At the B3LYP-D4/C-PCM level, Ge–Si bond cleavage in GeH(SiH3)(OH)-SiH3 (a cluster model of SiGe) by F⁻ in aqueous solution (reactants plus 3 explicit H2O, etchant conc. 1 M, direct non-adduct route) (remark: this method missed its lab check; ωB97M-V's barriers for Ge and SiGe are far above those from measured etch rates) shows a Gibbs energy rise at 25 °C (between the two points that set ωB97M-V's barrier) of 143.9 kJ/mol. At the B3LYP-D4/C-PCM level, the aqueous cleavage of the Si-Ge bond of SiH(OH)2-GeH3 (a cluster model of SiGe) by F⁻ (3 further explicit waters, etchant at 1 mol/L, associative path) (remark: this method missed its lab check; ωB97M-V's barriers for Ge and SiGe are far above those from measured etch rates) shows a Gibbs energy rise at 25 °C (between the two points that set ωB97M-V's barrier) of 50.3 kJ/mol.